Calculated properties

Crystal & Space group & System & Method & Remark & Log10 of the vacancies per host atom needed to trap half of the Br (100 °C) & Log10 of the vacancies per host atom needed to trap half of the Br (400 °C) & Log10 of the vacancies per host atom needed to trap half of the Br (800 °C) \\
\hline
cubic hafnium nitride & #225 & one Br atom captured by the N monovacancy & PBEsol on rescaled r2SCAN geometries & not checked against measurements; the small cell strains the interstitial, raising its energy & -81.6 & -45.0 & -28.0 \\
orthorhombic iridium monosilicide & #62 & one Br atom captured by the Ir monovacancy & r2SCAN & not checked against measurements; the lowest interstitial has a host atom off its site, which may take a high barrier to reach; the small cell strains the interstitial, raising its energy & -45.7 & -25.0 & -15.5 \\